Computed values

Calculations on the aqueous cleavage of the Ta-O bond of TaO(OH)2-OTaO(OH)2 (a cluster model of Ta2O5) by H3PO4 (6 further explicit waters, etchant at 1 mol/L, a path on which the metal first binds the new group) with ωB97M-V/C-PCM//B3LYP-D4 (remark: this method missed its lab check; includes the metal's uptake of water; the metal may hold too few waters; forms with a further bridge, which can be much lower, were left out) yield a Gibbs energy of the product complex relative to the separated reactants (25 °C) of -132.7 kJ/mol. With hybrid DFT (HSE06), we obtain for Cu2 Lu1 [Imma] (remark: not checked against measurements) a Fermi surface area summed over both spins of 26.8 Å⁻², a mean Fermi velocity of 7.15 ×10⁵ m/s and a density of states at the Fermi level of 0.437 states/(eV atom). Calculations on gaseous Zr(OH)2 (name: dihydroxozirconium) with G0W0@ωB97X-D3(BJ)//ωB97X-D3(BJ) (remark: not checked against measurements; a ground state's spin is unsure) yield a binding energy of occupied level 7 (counted from the highest, with levels of like energy grouped) of 29.2 eV, a binding energy of occupied level 8 (counted from the highest, with levels of like energy grouped) of 29.9 eV, a binding energy of occupied level 9 (counted from the highest, with levels of like energy grouped) of 35.9 eV and a binding energy of occupied level 10 (counted from the highest, with levels of like energy grouped) of 37.1 eV. Calculations on the band of the bend of CH bonded to two C and Ir (the 4th highest in wavenumber of 5 such; 2 modes per cell) at the reacting site after the step O-H* + Ir(MeCp)(chd) → O-Ir(chd)* + MeCpH (chd = 1,3-cyclohexadiene) on α-cristobalite SiO2(101) slab bearing 4.9 single silanols (≡Si-OH) per square nanometer of surface (1.6 nm² cell) with rev-vdW-DF2 (remark: not checked against measurements; the product may have lower forms) yield an infrared intensity (per cell, field normal to the surface) of 61 km/mol.